Computed values

DFT-r2SCAN gives the Ge 3d core level of α-Ga4GeO8 (space group C2/m) (reference: germanium, in space group 227) an EB referred to the valence-band maximum (VBM) of 29.03 eV, a BE shift of -0.33 eV, an initial-state contribution to the core-level shift of -1.36 eV and a screening contribution to ΔEB of 1.03 eV.

DFT-HSE06 gives the O(1s) photoemission peak of cubic perovskite BaO3Zr an EB referred to the valence-band maximum (VBM) of 526.16 eV.